Calculated properties

According to r2SCAN meta-GGA, orthorhombic Al₈SiO₁₄ in Pmc2₁, orthorhombic has a shear modulus of 74 GPa and a Young's modulus of 184 GPa.
At the r2SCAN meta-GGA level, TiTa3C4 in Pm-3m shows a shear modulus of 235 GPa and a Young's modulus of 568 GPa.
According to r2SCAN meta-GGA, Ca8N5 in F-43m has a shear modulus of 26 GPa and a Young's modulus of 67 GPa.
According to r2SCAN meta-GGA, tetragonal TiGaAl₂ in I4/mmm, tetragonal has a shear modulus of 93 GPa and a Young's modulus of 219 GPa.
According to r2SCAN+rVV10, Ca4Al6O13 in I-43m has a shear modulus of 34 GPa and a Young's modulus of 93 GPa.
According to r2SCAN+rVV10, K2Hf2S5 in C2/c has a shear modulus of 19 GPa and a Young's modulus of 49 GPa.
At the r2SCAN+rVV10 level, Cs2CdSnTe4 in I-42m shows a shear modulus of 11 GPa and a Young's modulus of 27 GPa.
According to r2SCAN+U, monoclinic CoMnV₄O₁₂ in C2/m, monoclinic has a shear modulus of 41 GPa and a Young's modulus of 103 GPa.